DD-PBE0 on HSE06 geometries gives a vacant nitrogen site complexed with a phosphorus-on-nitrogen substitution in GaN (charge 0, spin 1/2, about Cs symmetry, nucleus: Ga with 4 N at 1.93 to 1.94 Å, 6.19 Å from the atom with the most spin) a ⁶⁹Ga quadrupolar coupling constant C_Q of 3.42 MHz and a Voronoi atomic spin population ρ of 0.011 electrons. DFT-HSE06 predicts that an interstitial hydrogen atom complexed with an iron-on-gallium substitution in β-Ga2O3 (C2/m, monoclinic) (charge +1, spin 5/2, on the Ga site with 6 O at a mean 2.00 Å, about Cs symmetry, nucleus: Ga with 6 O at 1.93 to 2.08 Å, 3.06 Å from the atom with the most spin, mean of 2 alike) has a ⁶⁹Ga quadrupolar coupling constant C_Q of 9.29 MHz, an EFG asymmetry (V_xx − V_yy)/V_zz of 0.34, a Voronoi atomic spin population ρ of 0.003 electrons, a net s-electron spin within the atom's projector augmented-wave sphere of 0.001 electrons, a p-orbital spin population in the atom's PAW sphere of 0.002 electrons and a d contribution to the site's PAW-sphere spin magnetisation of 0.001 electrons.